Formula, Case, Theory, Remark, Free-surface segregation energy from a substitutional site in bulk CoSi2 (negative if bound) (antisite atom on the TaN fracture surface) [eV]
Si substituting for Co at the coincidence interface of Si-terminated CoSi2(111) with Ta-terminated WC-type TaN(0001), "single antisite per 0.86 nm², domain-matched 7:12 in surface cells, rotated 10.9°, residual strain of -2.2% and -2.2% in the TaN", r2SCAN, "not checked against measurements; an idealized interface, with no sites tried inside the TaN; the conductor would break within itself first", -0.62